Simulation summary

orthorhombic LiSb3O4Cl2 in Amm2, (110) surface plane, 5.6 Å thick layer by HISS (remark: doubtful: the cell's symmetry or starting geometry may have kept it from a lower structure) → ionization potential 6.2 eV
monoclinic ordered Cs0.5Rb0.5SbS2 in C2, (100) surface plane, 7.9 Å thick layer by vdW-DF-C09 → ionization potential 3.8 eV
monoclinic bismuth tantalate in Cm, (010) surface plane, 3.9 Å thick layer by HISS → ionization potential 8.0 eV
tetragonal silver aluminum selenide in P42/m, (101) surface plane, 4.3 Å thick layer by DFT (PBEsol) → ionization potential 5.5 eV